Computed values

metal-ferroelectric-metal stack of (111)-oriented Pca2_1 HfO2 and Au(111) electrodes at zero bias, 6 cation planes thick, fcc Au strained to fit the film, abrupt single-domain model, polarization counted from cubic fluorite, at the interface that the polarization points toward / r2SCAN+rVV10 (remark: not checked against measurements; the electrode is strained by up to 7.7%; an electrode reconstructed) / interfacial O–Au contact density (O in the film, Au in the electrode): 2.2 per nm² / d_min(O_film–Au_electrode): 2.38 Å / average O(film)–Au(electrode) contact distance: 2.38 Å / interfacial Hf–Au contact density (Hf in the film, Au in the electrode): 13.4 per nm² / d_min(Hf_film–Au_electrode): 3.04 Å / average Hf(film)–Au(electrode) contact distance: 3.32 Å